According to DFT (LDA), a (311)-oriented copper surface (thickness t = 4.3 Å) (remark: doubtful: it includes the strain energy of another functional's geometry) has an E_surf of 2.10 J/m2. When Cu (fcc, Fm-3m) is measured, the mean surface energy is 1.7 J/m².

According to PBE+D3(BJ), CuPt-ordered GaAlAs2 [R3m] (remark: doubtful: it includes the strain energy of another functional's geometry) has a formation enthalpy of -0.35 eV/atom.